Computed values

DFT-HSE06 gives Mg2Cd2Zn2Se3S3 [P1, #1] a calculated band-gap energy of 2.71 eV. DFT-PBEsol predicts that Al3PSb2 [Imm2] (+4.5% biaxial strain in the (001) plane, other dimensions held) has an E_strain of 41.41 meV per atom and an avg. in-plane stress (+ = tension) of 5.195 GPa. PET-OMat-S (machine-learned potential) predicts that Cs2NaLiTeSe [I212121, #24] has a B0 of 15 GPa. r2SCAN+SOC predicts that Pd3PtSn4 [Pm, #6] (remark: doubtful: it includes the strain energy of another functional's geometry) has a formation energy of -0.51 eV/atom. DFT (LDA) predicts that Ta2Ni4Al3Ge3 [I4/mmm] (remark: doubtful: it includes the strain energy of another functional's geometry) has a mixing energy relative to TaNi2Al3 and TaNi2Ge3 in the P4/mmm structure of -32.05 meV per atom. SCAN gives L12 Pt3Ag [Pm-3m, #221] a mean density of states in a window of roughly ±0.2 eV centred on EF of 0.745 states/eV per atom. PET-OMat-S (machine-learned potential) gives BaMg2Cu2 [I4/mmm, #139] (+1.5% [001] uniaxial strain) an atomic volume of 24.0 Å³/atom. PET-OMat-S (machine-learned potential) predicts that Rh3AgGa2 [P4/mmm] has a highest phonon frequency at q = 0 for the cell used in the calculation of 240.8 cm^-1. LAK predicts that NiAs-type SnCu (+2.4% (10-10) biaxial strain) has a mean density of states in a window of roughly ±0.2 eV centred on EF of 0.315 states/eV per atom and an average band velocity magnitude at EF of 11.80 10⁵ m/s. DFT-r2SCAN predicts that Zr3Sb [Pmmn, #59] has a mean density of states in a window of roughly ±0.2 eV centred on EF of 0.916 states/eV per atom. DFT-r2SCAN predicts that In3AlN4 [R3m, #160] has a formation energy of -0.37 eV/atom. DFT-HSE06 gives In2AlGaN3Sb [Pm, #6] an atomic volume of 16.8 Å³/atom.